Simulation summary

When an F atom (bonded to Cl, and to Hf of the surface; F-Cl 1.93 Å, F-surface Hf 2.20 Å) of intact adsorbed ClF3 on clean m-HfO2(-111) (surface coverage 0.76 nm⁻²) is calculated with r²SCAN ΔSCF on r²SCAN+rVV10 geometries (remark: its lab check passed, but had no case like this; at best metastable, as a reacted form is lower; less sure, as electrons probably drifted into a level that the hole pulls down), the F 1s BE (vs. E_vac of the adsorbate-free surface, one-point calibration to experiment) is 689.95 eV.
When the decomposition of surface-bound CCHCH2CHCCHCO to surface-bound CCHCH2CHCCHC and oxygen adatom on Pt(111) is calculated with r²SCAN+rVV10//rev-vdW-DF2 (remark: not checked against measurements), the energy change of the surface reaction, each species adsorbed on its own is 0.91 eV.
When indium-site iron in ordered In0.25Al0.75As in P-43m (ordered alloy, elemental reference states for all atomic chemical potentials) is calculated with HSE06 hybrid DFT (remark: a hybrid suits this metal reservoir poorly; not checked against measurements), the formation energy for E_F in the middle of the band gap is 0.70 eV, the equilibrium charge state for a mid-gap Fermi level is -1 e, the formation energy in the 0 charge state with the Fermi level at the valence band maximum is 1.08 eV and the formation energy in the -1 charge state with the Fermi level at the valence band maximum is 1.77 eV.
When an O atom (neighbours Ga at 1.93 Å (which has 4 O), In at 2.12 Å (4 O), In at 2.18 Å (5 O), In at 2.42 Å (6 O); 2.65 Å from the defect) at an O vacancy with one H 4.3 Å away (charge -1; as H on metal; the missing O was bonded to 1 In and 2 Ga; the metals nearest to the vacant site are Ga at 1.6 Å, Ga at 1.7 Å, In at 1.8 Å, Ga at 2.7 Å and Ga at 4.2 Å) in amorphous In-Ga mixed oxide with a molar In-to-Ga ratio of 1:1 is calculated with HSE06 on r²SCAN geometries (remark: such values missed their lab check; a learned potential made the glass; metals trap two of the electrons, and in HSE06 such forms are almost never as stable as charge +1), the C_Q (e²qQ/h) of ¹⁷O is 3.24 MHz and the η (EFG) is 0.32.
When the bimolecular gas-phase exchange HfHCl3 + AlH3 → HfH2Cl2 + AlH2Cl is calculated with collision-limit rate theory on PBE0-D3(BJ)//ωB97X-D3(BJ) (remark: not checked against measurements; no saddle was found, and the real rate may be far lower; the pair may be trapped as a complex), the log10 of the upper-bound bimolecular rate constant in cm³/(molecule·s) at 100 °C (high-pressure limit) is -15.3, the log10 of the upper-bound bimolecular rate constant in cm³/(molecule·s) at 200 °C (high-pressure limit) is -13.8, the log10 of the upper-bound bimolecular rate constant in cm³/(molecule·s) at 300 °C (high-pressure limit) is -12.8 and the log10 of the upper-bound bimolecular rate constant in cm³/(molecule·s) at 400 °C (high-pressure limit) is -12.0.
When a Ga atom (bonded to 6 O; 3.94 Å from the defect) at interstitial H (charge -1; as H on metal; nearest metals Ga at 1.7 Å, Ga at 1.8 Å, Ga at 2.6 Å, Ga at 2.9 Å and Ga at 3.2 Å) in amorphous Ga2O3 is calculated with r2SCAN meta-GGA (remark: not checked against measurements; a learned potential made the glass; usually not the lowest form at this charge; without the cell's charged background, about 0.2 eV higher per unit of positive charge; with the core hole its sign may differ), the ΔE_B(Ga 1s, initial state) with respect to the pristine-film Ga average is -0.15 eV and the initial-state contribution to the Ga 1s binding energy shift, referenced to the same atom with no defect present is -0.25 eV.
We ran r²SCAN+rVV10 on r²SCAN geometries on an extra Rh atom in amorphous Sc2O3 (charge +2, Fermi level at mid-gap, mean over cells' lowest sites) (remark: not checked against measurements; a learned potential made the glass) and found that its solution energy with bulk rhodium as the reference state is 2.18 eV and its solution energy referenced to the isolated Rh atom is -3.61 eV.
When an O atom (bonded to 2 In and 2 Zn; 2.91 Å from the defect) at an O vacancy holding one H (charge +1; as H on metal; the missing O was bonded to 4 Zn; nearest metals Zn at 1.9 Å, Zn at 1.9 Å, Zn at 1.9 Å, Zn at 2.2 Å and Ga at 3.4 Å) in amorphous In-Ga-Zn oxide (In:Ga:Zn = 5:1:6) is calculated with LAK on r²SCAN geometries (remark: such values missed their lab check; a learned potential made the glass), the C_Q (e²qQ/h) of ¹⁷O is -1.69 MHz.
We ran harmonic transition-state theory on rev-vdW-DF2 on the reaction Sc(MeCp)3* → Sc(cyclo[C(CH2)CHCHCHCH])(MeCp)2* + H* on Al/Sc-terminated Al3Sc(111) precovered with 6.9 H per nm² (2.03 nm² cell) (remark: this method missed its lab check on clean surfaces' barriers; the barrier may be too high, as the path starts above the reactants' lowest state; the search may have missed a lower arrangement of the layer; any barrier to entering the layer is left out; may be too fast, as any rise to the separated fragments isn't counted) and found that its log10 γ (reaction probability per gas-phase collision with the surface, no blocking by the layer, 300 °C) is -7.0.
When a C atom (bonded to H and 2 C; one of 3 alike) of intact adsorbed (benzene)(1,3-cyclohexadiene)ruthenium on bare TiN(100) (coverage 0.86 per nm²) is calculated with r²SCAN ΔSCF on r²SCAN+rVV10 geometries (remark: not checked against measurements; partly dissociated, with a bond stretched by over 18%), the core-level C 1s binding-energy shift (relative to C bonded to H, 2 C and Ru in gaseous Ru(C6H6)(chd), a mean over 6 such atoms, after adding the adsorbate-free surface's work function) is -3.32 eV, the initial-state part of the C 1s shift (relative to C bonded to H, 2 C and Ru in gaseous Ru(C6H6)(chd), a mean over 6 such atoms, after adding the adsorbate-free surface's work function) is -0.63 eV and the final-state (screening) part of the C 1s shift (relative to C bonded to H, 2 C and Ru in gaseous Ru(C6H6)(chd), a mean over 6 such atoms, after adding the adsorbate-free surface's work function) is -2.69 eV.
When the bimolecular gas-phase exchange WO2Cl2 + SiF4 → WO2ClF + SiClF3 is calculated with r²SCAN-D4//ωB97X-D3(BJ) (remark: not checked against measurements), the 298 K reaction enthalpy is 51.2 kJ/mol.
When the reactant complex of the gas-phase abstraction MoO2(acac)2 + CH3 → MoO2(CH3C(O)CHC(CH2)O)(acac) + CH4 (doublet; acac: acetylacetonate) is calculated with PBE0-D3(BJ)//ωB97X-D3(BJ) (remark: not checked against measurements), the 298 K enthalpy referenced to the isolated reactants is -8.5 kJ/mol.